Computed values

LAK on r2SCAN geometries predicts that an O atom (bonded to 1 In and 2 Ga; 3.36 Å from the defect) at an O vacancy holding one H (charge -1; as H on metal; the missing O was bonded to 2 In, 1 Ga and 1 Zn; nearest metals Zn at 1.8 Å, Ga at 1.9 Å, In at 2.0 Å, In at 2.6 Å and In at 3.8 Å) in amorphous InGaZnO4 of low density (5.24 g/cm³) (remark: such values missed their lab check; a learned potential made the glass; it may ionize in a larger cell; metals trap two of the electrons, and in HSE06 such forms are almost never as stable as charge +1) has a C_Q(¹⁷O) of 5.59 MHz.
HSE06 on r2SCAN geometries gives an O atom (bonded to 3 In and 1 Ga at 1.84 to 2.37 Å) in a-In-Ga-O (cation ratio In:Ga = 1:1) (quenched, defect-free, sample ID 4) (remark: such values missed their lab check; a learned potential made the glass) a C_Q(¹⁷O) of -2.61 MHz.